DFT results

With ωB97M-V//ωB97X-D3(BJ), we obtain for the gas-phase reaction AsOF3⁻ → AsF3 + O⁻ (remark: not checked against measurements; unsure, as CCSD(T) disagrees) an energy of dissociation at 0 K of 3.30 eV.
With CCSD(T)//ωB97X-D3(BJ), we obtain for gaseous ZnH(tBu) (name: (tert-butyl)hydridozinc) (remark: not checked against measurements; the ion is at best metastable) an adiabatic electron affinity (EA_a) of -0.30 eV and a vertical detachment energy of the anion of 0.35 eV.
With transition-state theory on rev-vdW-DF2//r²SCAN+rVV10, we obtain for the reaction Hf(NMe2)4 → C8H23HfN4* + H* (by C-H scission; Hf(NMe2)4 = tetrakis(dimethylamido)hafnium) at a full inhibitor layer of HCOOH (bound by HCOOH → CHO2* + ½ H2; 7.6 per nm²), less one molecule per cell, on bare Ru(0001) (1.57 nm² cell, gas at 10 Pa) (remark: not checked against measurements; assumes that the H is carried off; the inhibitors move aside, over an unknown barrier; with estimated vibrations) a base-10 logarithm of the per-site net rate in s⁻¹ at 150 °C, assuming no competing reactions of -2.8, a base-10 logarithm of the per-site net rate in s⁻¹ at 250 °C, assuming no competing reactions of -3.6 and a base-10 logarithm of the per-site net rate in s⁻¹ at 350 °C, assuming no competing reactions of -4.0.
Calculations on an ordered monolayer of the phosphonic acid C11H25O4P (R-PO(OH)2 → RPO3H* + H*, R = 11-hydroxyundecyl, H* on a surface anion) on bare monoclinic HfO2(-111) (2.29 molecules per nm², 1 per cell) with optB88-vdW on rev-vdW-DF2 geometries (remark: this kind of calculation missed its lab check; such changes were mostly too negative; protons moved, so the layer isn't quite the equation's product) yield a work function change upon coating (vacuum level shift, no band bending) of -1.34 eV.
With HSE06, we obtain for P21/c Hf0.5Zr0.5O2 with 12.5% of the cations replaced by Sn (stress-free, one quasi-random Hf14Zr14Sn4O64 cell) (remark: not checked against measurements) an ε∞ (mean) of 4.36.
Calculations on C-site H in 3C-CSi (neutral, 1 unpaired electron, H relaxed off the site, 1e20 defects/cm³) with HSE06 (partly with r²SCAN force constants) + T-matrix and Boltzmann transport (remark: the same calculation in r2SCAN missed its lab check; leaves out scattering by the defect's spin or reorientation; may not be converged in the phonon mesh; from a small supercell, whose images affect the defect strongly) yield a lattice thermal conductivity at 300 K with a boundary scattering length of 20 nm of 28.0 W m⁻¹ K⁻¹, a lattice thermal conductivity at 300 K with a boundary scattering length of 100 nm of 54.6 W m⁻¹ K⁻¹ and a lattice thermal conductivity at 300 K with a boundary scattering length of 1000 nm of 82.3 W m⁻¹ K⁻¹.
With r²SCAN-D4/SMD//B3LYP-D4, we obtain for the aqueous cleavage of the Si-N bond of SiF3-NH2 (a cluster model of silicon nitride) by water (helped by H3PO4) (3 further explicit waters, etchant at 1 mol/L, associative path) (remark: this method missed its lab check) a reactant-complex free energy at 25 °C, referenced to the free reactants of 26.6 kJ/mol, a Gibbs free energy at 25 °C of adduct intermediate Int1 referenced to the infinitely separated reactants of 12.2 kJ/mol, a ΔG(separated reactants → adduct Int2) at 25 °C of -43.4 kJ/mol, a free energy at 25 °C of the third activated complex (cleavage of the Si-N bond) with the separated reactants taken as zero of -0.7 kJ/mol and a G_rel of the product complex (25 °C, reference: infinitely separated reactants) of -72.1 kJ/mol.
With detailed balance with unit sticking on optB88-vdW//rev-vdW-DF2, we obtain for SiCl2* on Co/Si-terminated CoSi(100) (remark: the same calculation in rev-vdW-DF2 missed its lab check on binding energies) a common logarithm of the desorption rate coefficient k_des in s⁻¹ at 200 °C of -6.4, a common logarithm of the desorption rate coefficient k_des in s⁻¹ at 300 °C of -2.4 and a common logarithm of the desorption rate coefficient k_des in s⁻¹ at 400 °C of 0.5.